Computed values

* KAg2AsSe4 (I-42m): r2SCAN+rVV10 density 5.10 g/cm³, energy above competing phases 18 meV/atom, cohesive energy 3.04 eV/atom
* CsAuF2 (I4/mcm): r²SCAN density 6.57 g/cm³, energy above competing phases 88 meV/atom, cohesive energy 3.31 eV/atom
* ZrTa2S6 (P-31m, trigonal): GGA-PBE density 5.15 g/cm³, energy above competing phases 37 meV/atom, cohesive energy 5.73 eV/atom, states at Fermi level 0.42 per eV per atom
* YRh2Al3 (P6/mmm): r²SCAN density 6.10 g/cm³, energy above competing phases 26 meV/atom, cohesive energy 5.26 eV/atom, states at Fermi level 0.55 per eV per atom
* Cs2Li2Hg3S5 (Cm, monoclinic): r²SCAN density 5.38 g/cm³, energy above competing phases 69 meV/atom, cohesive energy 2.57 eV/atom
* iron(III) oxyfluoride (FeOF) (Pmn21, orthorhombic): r2SCAN+rVV10 density 4.66 g/cm³, energy above competing phases -2 meV/atom, cohesive energy 5.03 eV/atom; vs experiment: FeOF (rutile, P42/mnm): density = 4.58 g/cm³ (X-ray density, X-ray cell)
* Na2BeH4 (Fddd, orthorhombic): GGA-PBE density 1.23 g/cm³, energy above competing phases 20 meV/atom, cohesive energy 2.35 eV/atom
* LiBeVO4 (I-4): r²SCAN density 2.82 g/cm³, energy above competing phases 12 meV/atom, cohesive energy 5.70 eV/atom
* Ti5Cu3As6 (P-3m1): r²SCAN density 6.33 g/cm³, cohesive energy 4.38 eV/atom, states at Fermi level 0.504 per eV per atom
* GdHBr (R-3m): r2SCAN+rVV10 density 6.31 g/cm³, energy above competing phases -48 meV/atom, cohesive energy 4.12 eV/atom, states at Fermi level 0.11 per eV per atom
* NaReOCl4 (P1, triclinic): r2SCAN+rVV10 density 3.86 g/cm³, energy above competing phases 92 meV/atom, cohesive energy 3.82 eV/atom
* Ti2AgH2 (I4/mmm, tetragonal): rev-vdW-DF2 density 6.23 g/cm³, energy above competing phases 80 meV/atom, states at Fermi level 0.71 per eV per atom
* NaGeN (P63mc, hexagonal): r2SCAN+rVV10 density 4.35 g/cm³, cohesive energy 3.60 eV/atom
* CaB6C2 (Cmmm): r²SCAN density 2.36 g/cm³, energy above competing phases 153 meV/atom, cohesive energy 6.27 eV/atom, states at Fermi level 0.02 per eV per atom
* ScFe6Ge4 (R-3m, rhombohedral): r²SCAN density 7.44 g/cm³, energy above competing phases -5 meV/atom, cohesive energy 4.55 eV/atom, states at Fermi level 0.26 per eV per atom
* LiMn4CrO8 (Cm, monoclinic): r2SCAN+U density 4.56 g/cm³, energy above competing phases 27 meV/atom
* RuBeSi (Cmcm, orthorhombic): r²SCAN density 6.83 g/cm³, energy above competing phases 87 meV/atom, cohesive energy 5.48 eV/atom, states at Fermi level 0.03 per eV per atom
* Mn5O8 (C2/m, monoclinic): r²SCAN density 5.00 g/cm³, energy above competing phases -13 meV/atom, cohesive energy 5.06 eV/atom; vs experiment: density = 4.85 g/cm³ (monoclinic, 293 K)
* Cs2HBr (R-3m): r2SCAN+rVV10 density 3.70 g/cm³, energy above competing phases 40 meV/atom, cohesive energy 2.48 eV/atom
* Y2PtSn (Amm2, orthorhombic), NM calculation: r²SCAN density 8.21 g/cm³, cohesive energy 5.36 eV/atom, states at Fermi level 0.501 per eV per atom
* Ba11Sb4Se5 (C2/m, monoclinic): r²SCAN density 4.70 g/cm³, energy above competing phases 55 meV/atom, cohesive energy 4.05 eV/atom
* Cs3PO3S (P21/m, monoclinic): r²SCAN density 4.01 g/cm³, energy above competing phases 33 meV/atom, cohesive energy 4.19 eV/atom
* CsAgCl2 (I4/mcm, tetragonal): r²SCAN density 3.83 g/cm³, energy above competing phases 27 meV/atom, cohesive energy 2.98 eV/atom
* Ta2WC2 (I4/mmm, tetragonal): r²SCAN density 15.33 g/cm³, energy above competing phases 130 meV/atom, cohesive energy 8.24 eV/atom, states at Fermi level 0.29 per eV per atom